Measurements on ZrF4 (monoclinic, C2/c) find a formation enthalpy of -1911.3 kJ/mol (298 K). Calculations on tetragonal ZrF4 (zirconium tetrafluoride) (#141) (no spin) with r2SCAN meta-GGA yield an E_form of -4.00 eV per atom.